DFT results

When the reaction Ru(tmm)(CO)3 → C7H5O3Ru* + H* (by C-H scission; Ru(tmm)(CO)3 = tricarbonyl(trimethylenemethane)ruthenium) at a full inhibitor layer of p-toluidine (bound by toluidine → C7H8N* + ½ H2; 1.9 per nm²) on bare Ru(0001) (1.57 nm² cell) is calculated with optB88-vdW//r2SCAN+rVV10 (remark: not checked against measurements; the inhibitors move aside, over an unknown barrier), the transition-state energy (relative to the separated reactants) is 0.97 eV, the activation barrier (from the adsorbed state) is 1.59 eV and the shift of the transition-state energy by the inhibitor (inhibited less uninhibited surface, each at its best site) is 3.69 eV.

When the reaction Ru(EtCp)* + H2 → RuH* + EtCpH on amorphous SiO2 with adsorbed O-Ru(EtCp)* (OH density 4.1 per nm²) from the reaction of Ru(EtCp)(NC4H4) with O-H* that releases pyrrole (C4H4NH) (surface cell area 1.45 nm²) is calculated with rev-vdW-DF2//r2SCAN+rVV10 (remark: not checked against measurements; from a constrained structure, not a true saddle; one patch of a glass that a learned potential made; the precursor's own reaction is doubtful; the reference surface relaxed to a lower form; the slab has a lower form), the transition-state energy (relative to the separated reactants) is 0.69 eV.

When the reaction [C6H6N]* + Mo(CO)6 → [C6H6N]Mo(CO)5* + CO at a full inhibitor layer of aniline (bound by aniline → C6H6N* + ½ H2; 4.5 per nm²), less one molecule per cell, on clean (100)-oriented TiN surface (surface cell area 1.78 nm²) is calculated with optB88-vdW//r2SCAN+rVV10 (remark: not checked against measurements), the transition-state energy (relative to the separated reactants) is 0.76 eV, the reaction energy (from the separated reactants to the adsorbed products) is 0.33 eV and the reaction energy (from the separated reactants to the separated products) is 0.50 eV.

When the reaction O-[C3H9Si]* + InCp → O-In* + [C3H9Si]C5H5 (InCp = (cyclopentadienyl)indium) at a full inhibitor layer of (dimethylamino)trimethylsilane (bound by SiMe3(NMe2) + H* → SiC3H9* + C2H7N; 2.7 per nm²) on amorphous Al2O3 with 7.2 OH per nm² (1.11 nm² cell) is calculated with ωB97M-V//r2SCAN+rVV10 (remark: not checked against measurements; an unconfirmed saddle; one patch of a glass that a learned potential made; the slab has a lower form), the transition-state energy (relative to the separated reactants) is 1.78 eV and the activation barrier (from the adsorbed state) is 2.52 eV.

When the reaction Mo(NtBu)2(NMe2)2 → Mo(NtBu)(NMe2)2* + NtBu* (Mo(NtBu)2(NMe2)2 = bis(tert-butylimido)bis(dimethylamido)molybdenum) at a full inhibitor layer of aniline (bound by aniline → C6H6N* + ½ H2; 2.7 per nm²) on bare W(110) (1.48 nm² cell) is calculated with r2SCAN+rVV10 (remark: not checked against measurements; from a constrained structure, not a true saddle), the transition-state energy (relative to the separated reactants) is 4.05 eV, the activation barrier (from the adsorbed state) is 5.13 eV and the shift of the transition-state energy by the inhibitor (inhibited less uninhibited surface, each at its best site) is 9.23 eV.

We ran optB88-vdW//r2SCAN+rVV10 on the reaction O-[C4H12NSi]* + Ru(EtCp)2 → O-Ru(EtCp)* + [C4H12NSi]EtCp (Ru(EtCp)2 = bis(ethylcyclopentadienyl)ruthenium) at a full inhibitor layer of bis(dimethylamino)dimethylsilane (bound by SiMe2(NMe2)2 + H* → SiC4H12N* + C2H7N; 2.0 per nm²) on native oxide of molybdenum, modeled as amorphous MoO3 with 4.1 OH per nm² (surface cell area 1.46 nm²) (remark: not checked against measurements; a structure isn't fully relaxed; from a constrained structure, not a true saddle; one patch of a glass that a learned potential made) and found that its transition-state energy (relative to the separated reactants) is 1.91 eV and its activation barrier (from the adsorbed state) is 2.91 eV.

We ran optB88-vdW//r2SCAN+rVV10 on the reaction Ru(acac)2(CO)2 → Ru(acac)2(CO)* + CO* (Ru(acac)2(CO)2 = bis(acetylacetonato)dicarbonylruthenium) on bare Pt(111) (1.67 nm² cell) (remark: r2SCAN+rVV10 missed its lab check on barriers; its electronic state is in doubt) and found that its transition-state energy (relative to the separated reactants) is -1.46 eV.

We ran ωB97M-V//r2SCAN+rVV10 on the reaction O-H* + Hf(NMe2)4 → O-Hf(NMe2)3* + HNMe2 (Hf(NMe2)4 = tetrakis(dimethylamido)hafnium) at a full inhibitor layer of 1-octanethiol (bound by OctSH + OH* → C8H17S* + H2O; 4.2 per nm²), less one molecule per cell, on amorphous HfO2 with 6.7 OH per nm² (1.19 nm² cell) (remark: not checked against measurements; an unconfirmed saddle; one patch of a glass that a learned potential made) and found that its transition-state energy (relative to the separated reactants) is 1.07 eV, its activation barrier (from the adsorbed state) is 1.88 eV and its shift of the transition-state energy by the inhibitor (inhibited less uninhibited surface, each at its best site) is 3.20 eV.

When the reaction Ru(dmpd)2 → C14H21Ru* + H* (by C-H scission; Ru(dmpd)2 = bis(2,4-dimethylpentadienyl)ruthenium) at a full inhibitor layer of butanethiol (bound by BuSH → C4H9S* + ½ H2; 6.1 per nm²), less one molecule per cell, on bare copper(111) (surface cell area 1.48 nm²) is calculated with r2SCAN+rVV10 (remark: not checked against measurements; a higher saddle may lie on the way; a surface atom is drawn up, over an unknown barrier; an unconfirmed saddle), the transition-state energy (relative to the separated reactants) is 3.29 eV, the activation barrier (from the adsorbed state) is 3.92 eV and the shift of the transition-state energy by the inhibitor (inhibited less uninhibited surface, each at its best site) is 3.29 eV.

We ran rev-vdW-DF2//r2SCAN+rVV10 on the reaction O-H* + AlMe3 → O-AlMe2* + CH4 (AlMe3 = trimethylaluminium) on disordered RuO2 layer on Ru(0001), with 3.8 OH per nm² (a model of ruthenium's native oxide) (1.57 nm² cell) (remark: r2SCAN+rVV10 missed its lab check on barriers; a higher saddle may lie on the way; its electronic state is in doubt; one patch of a glass that a learned potential made; the reference surface relaxed to a lower form) and found that its transition-state energy (relative to the separated reactants) is -1.49 eV.

When the reaction Si-H* + MoOCl4 → Si-Cl* + MoHOCl3 on Si(110), with one H on each top Si atom (1.25 nm² cell) is calculated with HSE06-D3(BJ)//r2SCAN+rVV10 with a ωB97M-V cluster correction (remark: r2SCAN+rVV10 missed its lab check on barriers; the path was followed in a higher electronic state), the transition-state energy (relative to the separated reactants) is 0.73 eV.

We ran optB88-vdW//r2SCAN+rVV10 on the reaction Mo(C6H6)2 → Mo(C6H6)* + C6H6 on wurtzite CoO(0001) with 5.7 bridging OH per nm² (a model of cobalt's native oxide) (1.40 nm² cell) (remark: r2SCAN+rVV10 missed its lab check on barriers; a lower path may exist; a structure isn't fully relaxed; this method nearly closes the oxide's gap) and found that its transition-state energy (relative to the separated reactants) is -0.08 eV.

We ran rev-vdW-DF2//r2SCAN+rVV10 on the reaction MoO2Cl2 → MoO2Cl* + Cl* at a full inhibitor layer of aniline (bound by aniline → aniline*; 1.3 per nm²), less one molecule per cell, on bare iridium(111) (surface cell area 1.59 nm²) (remark: not checked against measurements; an unconfirmed saddle) and found that its transition-state energy (relative to the separated reactants) is -1.61 eV, its activation barrier (from the adsorbed state) is 0.48 eV and its shift of the transition-state energy by the inhibitor (inhibited less uninhibited surface, each at its best site) is 0.22 eV.